Calculated properties

[PET-OMat-S (machine-learned potential)] Mo2Cr2CN3 (P3m1): VRH shear modulus G = 205.6 GPa, E_VRH = 506.0 GPa, elastic stiffness coefficient c11 = 528.8 GPa, elastic stiffness coefficient c12 = 159.9 GPa, elastic stiffness coefficient c13 = 185.1 GPa, elastic stiffness coefficient c33 = 737.0 GPa
[DFT-LDA] O3-NaCoO2 (R-3m): VRH shear modulus G = 101.8 GPa, E_VRH = 254.2 GPa, elastic stiffness coefficient c11 = 367.6 GPa, elastic stiffness coefficient c12 = 106.6 GPa, elastic stiffness coefficient c13 = 89.99 GPa
[SevenNet-0 (machine-learned potential)] Sn3Se2Te (P-3m1): VRH shear modulus G = 18.85 GPa, E_VRH = 48.93 GPa, elastic stiffness coefficient c11 = 64.72 GPa, elastic stiffness coefficient c12 = 21.05 GPa, elastic stiffness coefficient c13 = 34.60 GPa, elastic stiffness coefficient c33 = 53.29 GPa
[SevenNet-0 (machine-learned potential)] manganese titanate-I: VRH shear modulus G = 49.22 GPa, E_VRH = 132.9 GPa, elastic stiffness coefficient c11 = 247.6 GPa, elastic stiffness coefficient c12 = 132.5 GPa, elastic stiffness coefficient c13 = 96.37 GPa, elastic stiffness coefficient c33 = 200.4 GPa